Simulation summary

2H-SiC [P63mc], (21-30) surface by r2SCAN+rVV10 => surface energy 3.07 J/m² [measured: SiC (hexagonal, P63mc): mean surface energy = 3 J/m²]